{"compound": "cubic perovskite MgAgF3", "space_group": "Pm-3m", "method": "WC", "average volume per atom [Å³ per atom]": 12.0}